Within r²SCAN, Sr3Si2Sb4 [C2/c] is found to have a mean first-shell distance ⟨R⟩ for the Sb site of 2.597 Å. In3BSb4 [Pm] was studied in PBE, where its mean first-shell distance ⟨R⟩ for the Sb site equals 2.680 Å.